First-principles data

We ran r2SCAN+D3(BJ)-ATM on the (001) surface of Zr2O (space group P42/mnm) (9.8 Å film) and found that its near-Fermi-level density of states (DOS, window half-width ≈ 0.2 eV) is 0.705 states/eV per atom.